Computed values

| Compound | Symmetry | System | Method | Remark | Result | experiment |
|---|---|---|---|---|---|---|
| Co3Al3Si | R-3m | - | DFT (r2SCAN) | - | compression modulus 173 GPa | - |
| rhombohedral AlCuS2 | R-3m, No. 166 | - | hybrid DFT (HSE06) | - | ρ 3.454 g/cm^3; mean distance to the closest neighbouring atom 2.216 angstrom; a 3.539 angstrom; unit-cell parameter c 20.56 angstrom; average distance from the Al site to its 6 nearest neighbors 2.409 angstrom | AlCuS2 (chalcopyrite, I-42d): density 3.47 g/cm³ |
| cubic Hg3S4Sn | P-43m, No. 215 | - | BLYP | without LO-TO splitting | maximum zone-center phonon frequency (no LO-TO splitting) 221 cm-1 | - |
| tetragonal Cu4Ni | P42/m, No. 84 | pressurized to 8 GPa | DFT (PBEsol) | - | cell volume per atom 10.7 Å³ per atom | - |
| orthorhombic Cu3Pd3V2 | Fmmm, No. 69 | - | DFT (PBEsol) | - | cell volume per atom 13.3 Å³ per atom | - |
| NiAs-type barium oxide | P63/mmc, No. 194 | - | AM05 | - | conduction-band effective mass 0.52 m₀ | BaO (phase not stated): electron mass 0.86 m_e (500 to 700 K, polaron, Hall mobility) |
| orthorhombic Ni6Pd2SbSn3 | Pmm2, No. 25 | +0.5% uniaxial deformation along [001] | DFT (r2SCAN) | - | density of states within about 0.4 eV of the Fermi energy 0.618 states/eV per atom; elastic strain energy 0.175 meV atom⁻¹; uniaxial normal stress (compression negative) 0.699 GPa | - |
| tetragonal Co2MgPb | P4/mmm, No. 123 | - | DFT (LDA) | - | compression modulus 136 GPa | - |